Computed values

Compound  Case  Functional  Remark  Core-level Ga 2p binding-energy shift (relative to its element's mean in the defect-free film) [eV]
amorphous ternary oxide containing indium and gallium in a mole ratio of 1 to 5  Ga atom (neighbours O at 1.93, 1.93, 1.95, 1.97 and 2.25 Å; H at 1.89 Å; nearest metal Ga at 2.97 Å; 1.89 Å from the defect) at interstitial H (charge -1; as H on metal; nearest metals Ga at 1.9 Å, In at 1.9 Å, Ga at 3.0 Å, Ga at 3.2 Å and Ga at 3.5 Å)  HSE06 ΔSCF on r²SCAN geometries  not checked against measurements; a learned potential made the glass; usually not the lowest form at this charge; without the cell's charged background, about 0.2 eV higher per unit of positive charge  0.05
amorphous ternary oxide containing indium and gallium in a mole ratio of 2 to 1  Ga atom (neighbours O at 1.83, 1.89 and 1.90 Å; H at 1.53 Å; nearest metal Ga at 2.88 Å; 1.53 Å from the defect) at interstitial H (charge -1; as H on metal; nearest metals Ga at 1.5 Å, In at 2.5 Å, Ga at 2.6 Å, Ga at 3.1 Å and In at 3.4 Å)  LAK ΔSCF on r²SCAN geometries  not checked against measurements; a learned potential made the glass; usually not the lowest form at this charge; includes a lasting rearrangement of the glass; without the cell's charged background, about 0.2 eV higher per unit of positive charge  0.00